DFT results

Formula	Space group	System	Method	Electron affinity χ [eV]
ZnHg2S3	Cmc21	(110) face, top layer HgS, then HgS, from the bulk band edges	HSE06	4.8
Ag2BaSiS4	I222	(010) face, top layer 2 S, then BaAg2Si, from the bulk band edges	HSE06	3.4